Computed values

Crystal & Space group & Theory & ΔE$_f$ [eV atom⁻¹] \\
\hline
ordered Hf$_{0.5}$Zr$_{1.5}$P & I4mm, No. 107 & PET-OMAD-S (machine-learned potential) & -1.08 \\